Computed values

WC predicts that RbNa2LaI6 [R3] has a mean atomic volume of 42.8 A^3/atom.
TPSS gives tetragonal BIn2P3 [I-4m2] (+3% [001] uniaxial strain) a mean atomic volume of 20.9 A^3/atom.
PBEsol+D3(BJ) predicts that monoclinic Al2F8Mg [C2/m] has a formation energy per atom of -3.37 eV/atom.
DFT-r2SCAN predicts that hexagonal GaTa2 [P63/mmc] has a density of states N(E) averaged over approximately E_F ± 0.2 eV of 0.671 states/eV per atom, an elastic stiffness coefficient c11 of 234.2 GPa, an elastic stiffness coefficient c12 of 234.0 GPa, an elastic stiffness coefficient c13 of 100.2 GPa, an elastic stiffness coefficient c33 of 400.1 GPa and an elastic stiffness coefficient c44 of 45.71 GPa.
TPSS gives rhombohedral ordered Sn0.5Ge2.5C [R3m] a theoretical bandgap energy of 0.00 eV.
DFT-HSE06 gives monoclinic AlB4N3P2 [Cm] a density of states N(E) averaged over approximately E_F ± 0.2 eV of 0.087 states/eV per atom.
DFT-r2SCAN predicts that tetragonal Hf2Nb2Zn [I4/mmm] has a mean atomic volume of 18.8 A^3/atom.
DD-r²SCANH predicts that tetragonal InNaSe2 [I-42d] has a theoretical direct gap E_g,dir of 3.079 eV.
MACE-MPA-0 (machine-learned potential) gives orthorhombic Ca3MgSe4 [Imm2] a mean atomic volume of 30.6 A^3/atom.
MACE-MPA-0 (machine-learned potential) gives cubic CuLa2Pd [Fm-3m] a polycrystalline longitudinal sound velocity of 3.168 km/s, a transverse sound velocity v_t of the polycrystalline aggregate of 1.455 km/s and an elastic Debye temperature θ_D of 167.5 K.
PET-OMat-S (machine-learned potential) gives monoclinic HfMoS8Sn2 [C2/m] (ε_biax = +1.5% in the (010) plane) (remark: without LO-TO splitting) a highest optical phonon frequency at Γ of 318 cm-1.
DFT (LDA) gives L10 FeNi [P4/mmm] (+3% [100] uniaxial strain) (remark: doubtful) an energy difference ΔE with respect to the unstrained lattice of 8.792 meV atom⁻¹.
MACE-MPA-0 (machine-learned potential) gives Hf4CuC2S [P-6m2] a mean atomic volume of 15.3 A^3/atom.
rev-vdW-DF2 gives NbTa2VC2 [Pm] a theoretical bandgap energy of 0.00 eV.
PET-MAD-S 1.6 (machine-learned potential) gives cubic AgGaZr2 [Fm-3m] an elastic stiffness coefficient c11 of 96.46 GPa, an elastic stiffness coefficient c12 of 128.7 GPa and an elastic stiffness coefficient c44 of 41.81 GPa.
DFT (LDA) gives L12 FePt3 [Pm-3m] (remark: not the ground state) a lowest optical phonon frequency at Γ (imaginary shown as negative) of 112.6 cm-1.
TASK predicts that hexagonal CCuNSe [P63mc] (constrained to the CuCNS lattice) has a theoretical direct gap E_g,dir of 2.806 eV.
DFT-r2SCAN predicts that cubic Ta3W [Fm-3m] (constrained to the V3W lattice) has an intrinsic resistivity at 300 K of 4.5 μΩ-cm.
DFT-r2SCAN predicts that SnPbCl4 [P-1] (remark: without LO-TO splitting) has a highest optical phonon frequency at Γ of 222 cm-1.
DFT-r2SCAN predicts that rhombohedral CdF6Mo [R-3] (constrained to the ZnMoF6 lattice) has an average distance from each atom to its closest neighbor of 1.982 Å and a ⟨d⟩ from the Cd site to its 6 NNs of 2.203 Å.
MACE-MPA-0 (machine-learned potential) predicts that tetragonal CaPtRuSi2 [I-4m2] has a Hill shear modulus of 57.30 GPa, an isotropic Young's modulus in the Voigt–Reuss–Hill (VRH) scheme of 148.7 GPa, an elastic stiffness coefficient c11 of 202.2 GPa, an elastic stiffness coefficient c12 of 84.13 GPa, an elastic stiffness coefficient c13 of 86.69 GPa and an elastic stiffness coefficient c33 of 184.9 GPa.
DFT-PBEsol predicts that hexagonal Cu5Ni [P-6m2] has a mean atomic volume of 11.1 A^3/atom.
DFT-r2SCAN gives monoclinic Ag5Ir2 [C2/m] a formation energy per atom of 0.34 eV/atom.
PET-OMat-S (machine-learned potential) gives cubic AgMo6Rh [Pm-3] a lowest optical phonon frequency at Γ (imaginary shown as negative) of 89.55 cm-1.